Task: estimate the DFT (r2SCAN) result for Cu2SnTe3(010) in Imm2.
Answer: surface energy 0.3 J/m²

Task: estimate the DFT (r2SCAN) result for gamma′-Fe3PtN(111).
Answer: surface energy 2.0 J/m²

Q: What does DFT (r2SCAN) give for η-carbide Nb4Ni2C(311) (spin-paired calculation)?
A: The surface energy is 2.9 J/m².

Task: estimate the DFT (PBEsol) result for B32 LiZn(111).
Answer: surface energy 0.8 J/m²

Q: What does r2SCAN+rVV10 give for Ca5Al2Sb6(110) in Pbam?
A: The surface energy is 0.8 J/m².

Task: estimate the DFT (r2SCAN) result for VCr2Si6(201) in C222.
Answer: surface energy 1.9 J/m²

Q: What does DFT (r2SCAN) give for Nb3GaC2(20-21) in P6_3/mmc?
A: The surface energy is 2.2 J/m².

Task: estimate the r2SCAN+rVV10 result for PbInTe2(01-15) in R-3m.
Answer: surface energy 0.4 J/m²

Task: estimate the DFT (r2SCAN) result for AgCd2InS4(120) in Pmn2_1.
Answer: surface energy 0.4 J/m²

Q: What does r2SCAN+rVV10 give for TaSe7F48(01-12) in R-3?
A: The surface energy is 0.1 J/m².

Task: estimate the DFT (r2SCAN) result for the (011) surface of NaLa2RuO6 in P21/c.
Answer: surface energy 1.0 J/m²

Task: estimate the DFT (r2SCAN) result for ThIr2Si2(104) in I4/mmm.
Answer: surface energy 1.8 J/m²